[r2SCAN+rVV10] FeNi2Bi (Pmma): largest atomic moment = 3.16 μB, size of the spin polarisation at Fermi level = 38 %
[r2SCAN] FeScGaAlN4 (Pc): largest atomic moment = 3.55 μB, magnetisation = 0.00 T, lead of parallel spins over the best other order = -43 meV per magnetic atom
[r2SCAN+U] Be4VO5 (P3m1) (remark: the magnetic order is undecided): largest atomic moment = 1.81 μB, magnetisation = 0.00 T
[r2SCAN] Co7Si (Fm-3m): largest atomic moment = 1.89 μB, magnetisation = 1.55 T, size of the spin polarisation at Fermi level = 33 %, lead of parallel spins over the best other order = 104 meV per magnetic atom
[r2SCAN] Cu3AlO6 (Ia-3): largest atomic moment = 0.91 μB, magnetisation = 0.00 T, lead of parallel spins over the best other order = -25 meV per magnetic atom
[r2SCAN] Nb2Mn4Al3C3 (Cmcm): largest atomic moment = 2.18 μB, magnetisation = 0.00 T, size of the spin polarisation at Fermi level = 0.00 %, lead of parallel spins over the best other order = -36 meV per magnetic atom
[r2SCAN] Fe2Ni2Ir (Pmmn) (remark: the magnetic order is undecided): largest atomic moment = 3.19 μB, magnetisation = 1.23 T, size of the spin polarisation at Fermi level = 28 %, lead of parallel spins over the best other order = -15 meV per magnetic atom
[r2SCAN] LaVO3 (Pnma): largest atomic moment = 1.41 μB, magnetisation = 0.00 T, lead of parallel spins over the best other order = -38 meV per magnetic atom; vs lab value: ordered moment 1.2 μB (for V)
[r2SCAN] CuV4O10 (C2) (remark: the magnetic order is undecided): largest atomic moment = 0.28 μB, magnetisation = 0.06 T, size of the spin polarisation at Fermi level = 100 %, lead of parallel spins over the best other order = 0.1 meV per magnetic atom
[r2SCAN] HfFeCu2 (R3m) (remark: the magnetic order is undecided): largest atomic moment = 2.30 μB, magnetisation = 0.00 T, size of the spin polarisation at Fermi level = 0.00 %, lead of parallel spins over the best other order = -2 meV per magnetic atom
[r2SCAN] Mn3Pt2Se8 (C2/m): largest atomic moment = 4.32 μB, magnetisation = 0.51 T, size of the spin polarisation at Fermi level = 77 %, lead of parallel spins over the best other order = 9 meV per magnetic atom
[r2SCAN+U+rVV10] Rb2CuFeCl6 (Fm-3m): largest atomic moment = 3.91 μB, magnetisation = 0.00 T, lead of parallel spins over the best other order = -71 meV per magnetic atom
[r2SCAN+rVV10] MoMn3AlAs4 (P21/m) (remark: the magnetic order is undecided): largest atomic moment = 3.92 μB, magnetisation = 0.30 T, size of the spin polarisation at Fermi level = 11 %, lead of parallel spins over the best other order = -54 meV per magnetic atom
[r2SCAN+rVV10] LaRuF7 (P21/c) (remark: the magnetic order is undecided): largest atomic moment = 1.16 μB, magnetisation = 0.19 T, lead of parallel spins over the best other order = 0.0 meV per magnetic atom
[HSE06] CuNi2O4 (C2/c): largest atomic moment = 1.69 μB, magnetisation = 0.00 T, lead of parallel spins over the best other order = -54 meV per magnetic atom
[r2SCAN+U+rVV10] Cr2SnO5 (Cc): largest atomic moment = 2.39 μB, magnetisation = 0.00 T, lead of parallel spins over the best other order = -10 meV per magnetic atom